{"compound": "SiO2(101) (α-cristobalite, single SiOH: 4.9 nm⁻²)", "system": "C atom (bonded to 3 H and C; one of 6 alike) of intact adsorbed La(iPrCp)3, coverage 0.61 × 10¹⁴ cm⁻²", "method": "r2SCAN+rVV10", "height above the adsorbate-free surface's top heavy atom [Å]": 5.9}